With ωB97M-V without VV10//ωB97X-D3(BJ), we obtain for gaseous La(iPrCp) (name: (isopropylcyclopentadienyl)lanthanum) (remark: a ground state's spin is unsure; spin-contaminated) a total dipole moment of 0.53 D.

Calculations on gaseous BBr3(C2H4) with PBE0-D3(BJ) yield a permanent dipole moment of 0.28 D, an orbital energy of the HOMO of -7.97 eV, a calculated H-L gap of 6.01 eV, a ZPVE of 152.0 kJ mol⁻¹, a S°_298 of 437 J/(mol K) and a harmonic frequency of the mode with the highest IR intensity of 832 cm⁻¹.

With ωB97M-V without VV10//ωB97X-D3(BJ), we obtain for gaseous SbHMe (name: hydrido(methyl)antimony) a total dipole moment of 0.72 D.

Calculations on the isolated neutral F–Cd diatomic system (μ < 0 if Cd is δ−, lowest-energy electronic solution found) with scalar-relativistic r²SCAN yield a dipole moment at a separation of 1.8 Å of 2.45 D.